Calculated properties

amorphous SiO2 with 4.1 OH per nm², tricarbonyl(trimethylenemethane)ruthenium adsorbed on a full inhibitor layer of trimethoxy(phenyl)silane (bound by SiPh(OMe)3 + H* → SiC8H11O2* + CH4O; 2.1 per nm²), less one molecule per cell,, 1.45 nm² cell by transition-state theory on HSE06-D3(BJ)//r2SCAN+rVV10 (remark: not checked against measurements; one patch of a glass that a learned potential made; the reference layer relaxed to a lower form; the slab has a lower form; with estimated vibrations) → Arrhenius activation energy for molecular desorption (250 °C) 0.72 eV, log10 of the molecular desorption rate constant in s⁻¹ at 150 °C 8.9, log10 of the molecular desorption rate constant in s⁻¹ at 250 °C 10.6, log10 of the molecular desorption rate constant in s⁻¹ at 350 °C 11.7